At the PET-OMAD-S (machine-learned potential) level, a (112̄0)-oriented YSc₂Pd₄Zn surface (R3̄m) (11.4 Å slab) shows an E_surf of 1.2 J/m². At the mBEEF level, the (100) surface of La2Pd4P3 (I-4m2) (8.3 Å film) (remark: doubtful: it includes the strain energy of another functional's geometry) shows an E_surf of 1.2 J/m². According to GGA-PBEsol, a (110)-oriented TiIrZn₂ surface (F4̄3m) (12.9 Å slab) (remark: doubtful: the cells may differ in a second way, such as a distortion that only some of them made, so their differences needn't come from the stated change) has an E_surf of 1.7 J/m². At the WC level, a (001)-oriented LaPd₄Ge₂ surface (P4₂/mnm) (9.8 Å slab) (remark: doubtful: it includes the strain energy of another functional's geometry) shows an E_surf of 1.6 J/m². At the HSE level, a (100)-oriented BeZn₃Se₄ surface (I4̄2m) (11.0 Å slab) shows an E_surf of 1.1 J/m². At the MACE-MPA-0 (machine-learned potential) level, a (001)-oriented Zr₂O surface (Pnnm) (9.6 Å slab) (remark: doubtful) shows an E_surf of 1.7 J/m². According to MACE-MPA-0 (machine-learned potential), a (010)-oriented ScBi₂AlO₆ surface (P2₁/c) (5.6 Å slab) has an E_surf of 0.6 J/m². At the optB88-vdW level, a (010)-oriented Ga₅AlP₄As₂ surface (Cm) (17.5 Å slab) (remark: doubtful: it includes the strain energy of another functional's geometry) shows an E_surf of 0.8 J/m². At the HISS+SOC level, a (110)-oriented Zr₄AgZn surface (P4/mmm) (4.6 Å slab) (remark: doubtful: it includes the strain energy of another functional's geometry) shows an E_surf of 1.8 J/m². At the MACE-MPA-0 (machine-learned potential) level, the (11-20) surface of Hf4C3 (R-3m) (4.9 Å film) shows an E_surf of 2.7 J/m². At the SevenNet-l3i5 (machine-learned potential) level, a (100)-oriented LaRhSn₂ surface (Cmcm) (9.0 Å slab) shows an E_surf of 0.7 J/m². According to HSE, a (0001)-oriented Ti₃Mo₂ surface (R3̄m) (9.1 Å slab) (remark: doubtful: it includes the strain energy of another functional's geometry) has an E_surf of 2.6 J/m². At the DFT-LDA level, a (112̄0)-oriented AlBNP surface (P3m1) (4.7 Å slab) (remark: doubtful: it includes the strain energy of another functional's geometry) shows an E_surf of 1.7 J/m². According to HSE, the (010) surface of Ti3Ru (Cmcm) (17.7 Å film) (remark: doubtful: it includes the strain energy of another functional's geometry) has an E_surf of 2.1 J/m². According to HSE, a (100)-oriented TaMo₆ surface (I4/mmm) (6.3 Å slab) (remark: doubtful: it includes the strain energy of another functional's geometry) has an E_surf of 3.7 J/m². At the r²SCAN level, a (100)-oriented La₂Ni₂In surface (P4/mbm) (7.5 Å slab) shows an E_surf of 1.1 J/m².